Simulation summary

We ran HSE06 on Fe substituting for Mg (4-fold site) in Mg2Mo3O8 (P63mc) (1 in 4) (remark: doubtful: this method may have relaxed the cell to another structure than the given one) and found that its theoretical width of the largest electronic gap close to EF is 0.622 eV, its theoretical energy gap between occupied and unoccupied states is 0.000 eV and its largest atomic spin magnetic moment is 4.023 μB.
We ran r2SCAN+D3(BJ)-ATM on Ir replacing In (Ir_{In}) in monoclinic In2Ge2O7 (1/6 substitution) and found that its theoretical width of the largest electronic gap close to EF is 1.979 eV and its theoretical energy gap between occupied and unoccupied states is 0.724 eV. As measured, undoped In2Ge2O7 (C2/m) has a band gap of 4.43 eV.
We ran r2SCAN on PdNiZnIn (110) (F-43m) (10.9 Å thick layer) and found that its average nearest-neighbor distance ⟨dNN⟩ is 2.590 angstrom, its film thickness measured between the outermost atomic centers is 9.290 angstrom and its minimum interatomic distance is 2.483 angstrom.
When the (010) surface of AuSnInSe3 (Cmcm) (13.9 Å film) is calculated with HISS+SOC, the electron affinity is 3.77 eV.
When a sheet of Bi2Sb2Ga2Te9 (C2/m) (2 layers) is calculated with rVV10, the near-Fermi-level density of states (DOS, window half-width ≈ 0.2 eV) is 0.157 states/eV per atom.
When Bi replacing Si (Bi_{Si}) in D03 Mn3Si (dopant: Bi, 12.5%) is calculated with r2SCAN (remark: doubtful: the cells may be in different spin or electronic states, so their differences needn't come from the stated change), the lattice constant a is 5.713 angstrom, the average distance from the dopant site to its 8 nearest neighbors is 2.597 angstrom and the change in average atomic volume is 7.897 %.
We ran LDA on Sn substituting for In (site 2 of 2) in CdIn2Se4 (Fmm2) (1 in 8) (remark: doubtful: it includes the strain energy of another functional's geometry) and found that its energy of substitution is 1.10 eV.
When Cd replacing Au (Cd_{Au}) in K3NaAu2Sb2 (Pm) (1/8 substitution) is calculated with PBEsol (remark: doubtful), the energy of substitution is 0.69 eV.